Crystal	System	Theory	Remark	Mean Bader charge of the interlayer's N atoms [e]	Shortest N-Cu distance [Å]
fcc-Cu(111)/N/fcc-Cu(111) with an interfacial N areal density of 3 nm⁻²	stacking from bottom to top, close-packed rows parallel, leads aligned	DFT (r2SCAN)	an idealized interface	-1.25	1.92